Computed values

Formula & Space group & Case & Functional & Remark & Result \\
\hline
ordered Ta0.5Nb0.5Cr2 & #216 & zirconium dopant on a tantalum site, 1 in every 4 substituted & r²SCAN & - & density of states within about 0.4 eV of the Fermi level 0.916 states/eV per atom \\
ordered TaW0.5Mo0.5N2 & #187 & niobium dopant on a tungsten site, 1 in every 4 substituted & r²SCAN & - & density of states within about 0.4 eV of the Fermi level 0.305 states/eV per atom \\
SnCdRh2 & #225 & neutral tin monovacancy, simulation box of 32 atoms & PBEsol & doubtful & density of states within about 0.4 eV of the Fermi level 0.353 states/eV per atom \\
L12 AuAg3 & - & - & r²SCAN+rVV10 & - & density of states within about 0.4 eV of the Fermi level 0.259 states/eV per atom; shear modulus (Hill average) 33.53 GPa; Young's modulus (Hill average) 92.42 GPa; energy of mixing from Ag and Au in the Fm-3m structure -57.07 meV/atom \\